Computed values

| Formula | System | Theory | Remark | Result |
|---|---|---|---|---|
| the reaction Al(CH3)I* → AlI* + CH3* on Mo(110) | - | rev-vdW-DF2 | this method puts whole depositions too far uphill; an adsorbate has partly split; a pose with a barely broken bond is lower | ΔE_r (each adsorbed species calculated separately) 0.05 eV |
| pristine Ru(0001) | reaction RuCp2 → C10H9Ru* + H* (by C-H scission; RuCp2 = bis(cyclopentadienyl)ruthenium), simulation cell cross-section 1.01 nm² | optB88-vdW//r²SCAN+rVV10 | not checked against measurements | reaction energy from the separated reactants to the adsorbed products -2.11 eV |
| surface reaction Ti(NH3)I_ads → TiI_ads + NH3_ads at the N/Ti-terminated (100) surface of TiN | - | r²SCAN+rVV10//rev-vdW-DF2 | this method puts whole depositions too far uphill | ΔE_r (each adsorbed species calculated separately) 0.33 eV |
| hydroxylated monoclinic HfO2(-111), with 2.3 terminal OH, 2.3 bridging OH and 2.3 H2O per nm² | reaction O-H* + SiMe3(NMe2) → O-SiMe3* + HNMe2 (first ligand exchange), slab area 1.31 nm² per cell | RPBE//r²SCAN+rVV10 | not checked against measurements; the by-product is still bonded | relative energy of the adsorbed product state before desorption (separated reactants = 0) 1.30 eV |
| (001)-oriented Si with an otherwise H-saturated 2×1 surface reconstruction | reaction InCl3(g) → InCl2* + Cl* (dissociative adsorption) at the two atoms of one dimer (bare Si and bare Si), slab area 2.36 nm² per cell | HSE06-D3(BJ)//r²SCAN+rVV10 with a ωB97M-V cluster correction | not checked against measurements | product energy relative to the isolated reactants -3.22 eV |
| a-SiC:H (42 at.% H, Si40C44H60) | reaction Si-Si + HCl → Si-Cl + H-Si of one molecule with one Si-Si bond, 3-bond average, typical sites | r²SCAN+rVV10 | this method missed its lab check on reaction energies; the glass is a bond-switching model; many such bonds gave no path | energy change on reaction, starting from the free gas and the gas-free glass (negative when favoured) 0.10 eV |
| amorphous Si3N4 film surface with NH2 and NH site densities of 4.3 and 4.3 nm⁻², respectively | reaction Ru(tmm)(CO)3 → Ru(tmm)(CO)2* + CO (Ru(tmm)(CO)3 = tricarbonyl(trimethylenemethane)ruthenium) at a full inhibitor layer of acetic acid (bound by AcOH + NH2* → C2H3O2* + NH3; 4.3 per nm²), simulation cell cross-section 1.16 nm² | rev-vdW-DF2//r²SCAN+rVV10 | not checked against measurements; its edge-sharing tetrahedra may be unusually reactive; one patch of a glass that a learned potential made; the slab has a lower form | ΔE, separated reactants → separated products 1.58 eV |
| elementary step Ir(PF3)2* → Ir(PF3)* + PF3* on Si-terminated IrSi(011) (b < a < c setting) | - | rev-vdW-DF2 | this method puts whole depositions too far uphill | ΔE_r (each adsorbed species calculated separately) 0.53 eV |
| methylated a-SiO2 (SiOCH model) with 2.8 Si-CH3 and 1.4 OH per nm² | reaction [C4H12NSi]* + Ru(cymene)(chd) → [C4H12NSi]Ru(cymene)* + chd (Ru(cymene)(chd) = (1,3-cyclohexadiene)(p-cymene)ruthenium) at a full inhibitor layer of bis(dimethylamino)dimethylsilane (bound by SiMe2(NMe2)2 + H* → SiC4H12N* + C2H7N; 0.7 per nm²), simulation cell cross-section 1.45 nm² | HSE06-D3(BJ)//r²SCAN+rVV10 | not checked against measurements; one patch of a glass that a learned potential made; the slab may have a lower form | ΔE, separated reactants → separated products 2.13 eV |
| the reaction Ir(MeCp)(chd)* + O* → Ir(MeCp)* + cyclo[CH(O)CHCH2CH2CHCH]* on Ir(111) | chd: 1,3-cyclohexadiene | rev-vdW-DF2 | this method puts whole depositions too far uphill | ΔE_r (each adsorbed species calculated separately) -2.58 eV |
| reaction step IrCl(CO)3* + Al(CH3CH(CH2)CH3)2* → Ir(CO)3* + Al(CH3CH(CH2)CH3)2Cl* on IrAl(110) with both Al and Ir in the terminating layer | - | rev-vdW-DF2 | this method puts whole depositions too far uphill; an adsorbate has partly split | ΔE_r (each adsorbed species calculated separately) -0.69 eV |
| a-Si:H (10% H, H12Si108 cell) | reaction Si-Si + NH3 → Si-NH2 + H-Si of one molecule with one Si-Si bond, for one 2.37 Å bond taken as typical, between an attacked Si with 4 Si nearest neighbours and a leaving Si with 4, at 90°, 96° and 116° to the bond | rev-vdW-DF2 on r²SCAN+rVV10 geometries | the same calculation in r2SCAN+rVV10 missed its lab check on reaction energies; a learned potential made the glass; other bonds change too; some cells of the glass have a lower form | energy change on reaction, starting from the free gas and the gas-free glass (negative when favoured) 0.76 eV |